Simulation summary

Task: estimate the PET-OMAD-S (machine-learned potential) result for CoNb2 (I4/mcm, tetragonal) (-1.5% biaxial strain in the (110) plane) (remark: without LO-TO splitting).
Answer: highest zone-center phonon 287 cm-1

Q: What does r2SCAN meta-GGA give for ZnPb2Se2Te (P-3m1, trigonal) (remark: without LO-TO splitting)?
A: The highest zone-center phonon is 155 cm-1.

Task: estimate the DFT (PBEsol) result for SnZn4Te5 (I4/mmm, tetragonal) (remark: without LO-TO splitting).
Answer: highest zone-center phonon 146 cm-1

Q: What does DFT (PBEsol) give for GaAgSe2O8 (C2/m, monoclinic) (remark: without LO-TO splitting)?
A: The highest zone-center phonon is 915 cm-1.

Q: What does r2SCAN meta-GGA give for WHfSi (Pnma, orthorhombic) (remark: without LO-TO splitting)?
A: The highest zone-center phonon is 417 cm-1.

Task: estimate the r2SCAN meta-GGA result for AlCd2LiO4 (I-42m, tetragonal) (remark: without LO-TO splitting).
Answer: highest zone-center phonon 691 cm-1

Task: estimate the PET-OMat-S (machine-learned potential) result for CrV3 (P4/mmm, tetragonal) (remark: without LO-TO splitting).
Answer: highest zone-center phonon 296 cm-1

Q: What does HSE06 hybrid DFT give for AlZn2Ba2 (Immm, orthorhombic) (on the lattice of Sr2Zn2Al) (remark: without LO-TO splitting)?
A: The highest zone-center phonon is 274 cm-1.

Task: estimate the PET-OMAD-S (machine-learned potential) result for hcp Ru (P63/mmc) (-1.5% uniaxial strain along [11-20]) (remark: without LO-TO splitting).
Answer: highest zone-center phonon 252 cm-1

Task: estimate the BEEF-vdW result for Al2InP2Sb (I-4m2, tetragonal) (remark: without LO-TO splitting).
Answer: highest zone-center phonon 390 cm-1

Task: estimate the HSE06 hybrid DFT result for InPt4Ba (F-43m, cubic) (remark: without LO-TO splitting).
Answer: highest zone-center phonon 198 cm-1

Task: estimate the rVV10 result for tin sesquioxide (Sn2O3) (R-3, rhombohedral) (+2.4% biaxial strain in the (0001) plane, other dimensions held) (remark: without LO-TO splitting).
Answer: highest zone-center phonon 561 cm-1